First-principles data

BaAl2B2O7 (R32) by PET-OMAD-S (machine-learned potential) → volume 13.7 Å³/atom
rhombohedral InAlPAs (R3m), biaxially strained by +1% in the (0001) plane by N12 → volume 23.9 Å³/atom